1. NiFe [R3̄m, No. 166]: DFT-r2SCAN density of states within about 0.2 eV of the Fermi level 0.912 states/eV per atom, mean Fermi velocity 3.654 10⁵ m/s, spin polarisation near the Fermi level -69.98 %, largest spin moment on one atom 2.837 μB [observed: Fe0.5Ni0.5 (alloy, Fm-3m): ordered moment = 2.6 μB (for Fe, neutron diffraction and magnetometry)]
2. CuAl2-type AuPb₂: DFT-PBE density of states within about 0.2 eV of the Fermi level 0.391 states/eV per atom
3. Ru₂FeNi [C2/m, No. 12], (001) biaxial strain, ε = +2.4%: DFT-PBE density of states within about 0.2 eV of the Fermi level 1.207 states/eV per atom, mean Fermi velocity 3.428 10⁵ m/s, spin polarisation near the Fermi level -7.73 %, largest spin moment on one atom 2.203 μB
4. ordered Cd₀.₅Mg₀.₅Se [P6̄m2, No. 187]: DFT (LDA) (remark: doubtful) density of states within about 0.2 eV of the Fermi level 0.092 states/eV per atom
5. BaPd₂PAs [P4mm, No. 99]: BLYP density of states within about 0.2 eV of the Fermi level 0.307 states/eV per atom
6. Na₂ZrWS₄ [P6̄m2, No. 187], (112̄0) biaxial strain, ε = +0.5%: DFT-PBEsol density of states within about 0.2 eV of the Fermi level 0.723 states/eV per atom
7. W [P63/mmc]: PW91 density of states within about 0.2 eV of the Fermi level 1.019 states/eV per atom, mean Fermi velocity 5.121 10⁵ m/s
8. antifluorite Mg2Sn [Fm-3m]: vdW-DF2 (remark: doubtful) density of states within about 0.2 eV of the Fermi level 0.127 states/eV per atom
9. tetragonal caesium superoxide, P = 2 GPa: DFT-PBEsol density of states within about 0.2 eV of the Fermi level 2.081 states/eV per atom, mean Fermi velocity 1.114 10⁵ m/s
10. NbMo₂CrN₄ [P3̄m1, No. 164]: WC density of states within about 0.2 eV of the Fermi level 0.429 states/eV per atom
11. Ti₄CN₃ [C2/m, No. 12], (001) biaxial strain, ε = +1.5%: DFT-r2SCAN density of states within about 0.2 eV of the Fermi level 0.370 states/eV per atom, energy relative to the unstrained cell 7.943 meV/atom, mean in-plane stress, positive in tension 8.873 GPa
12. metallic silver, P = 6 GPa: DFT-PBEsol density of states within about 0.2 eV of the Fermi level 0.255 states/eV per atom, mean Fermi velocity 14.38 10⁵ m/s, Drude plasma energy (mean over directions) 9.380 eV, resistivity times mean free path, ρλ (mean over directions) 8.134 10⁻¹⁶ Ω m² [observed: Ag (Fm-3m) at ambient pressure: plasma energy = 9 eV]
13. carborundum [P6₃/mmc, No. 194]: PW91 density of states within about 0.2 eV of the Fermi level 0.114 states/eV per atom
14. ordered NiGe₀.₂₅Si₀.₇₅ [R3, No. 146], (101̄0) biaxial strain, ε = +1.5%: r2SCAN+rVV10 density of states within about 0.2 eV of the Fermi level 0.344 states/eV per atom
15. Nb₄CP₃ [Pmmm, No. 47], P = 10 GPa: DFT-PBEsol density of states within about 0.2 eV of the Fermi level 0.536 states/eV per atom
16. WPtS₄ [P6̄m2, No. 187], (0001) biaxial strain, ε = -2%: PBE+D3(BJ) density of states within about 0.2 eV of the Fermi level 0.577 states/eV per atom, energy relative to the unstrained cell 8.421 meV/atom, mean in-plane stress, positive in tension -3.469 GPa
17. B1 titanium(IV) carbide, P = 4 GPa: MS2 density of states within about 0.2 eV of the Fermi level 0.130 states/eV per atom
18. Zr₂HfSnTe₈, atomically thin sheet, -1.6% in-plane biaxial strain: DFT (LDA) (remark: doubtful) density of states within about 0.2 eV of the Fermi level 0.321 states/eV per atom
19. NbMo₂ [P3̄m1, No. 164], (0001) biaxial strain, ε = +2.4%: DFT-r2SCAN density of states within about 0.2 eV of the Fermi level 0.533 states/eV per atom, mean in-plane stress, positive in tension 7.003 GPa
20. Mo2Co [Fm-3m]: DFT-PBEsol density of states within about 0.2 eV of the Fermi level 1.272 states/eV per atom
21. ZrSnP2I2 [Pm]: rev-vdW-DF2 (remark: doubtful) density of states within about 0.2 eV of the Fermi level 0.385 states/eV per atom
22. HgGaSSe [R3m, No. 160], in the unit cell of InGaSSe: r2SCAN+D3(BJ) density of states within about 0.2 eV of the Fermi level 0.594 states/eV per atom
23. In₃AgSn [Cm, No. 8]: SCAN density of states within about 0.2 eV of the Fermi level 0.385 states/eV per atom
24. Zr₂HfN₃ [Immm, No. 71]: DFT (LDA) density of states within about 0.2 eV of the Fermi level 0.327 states/eV per atom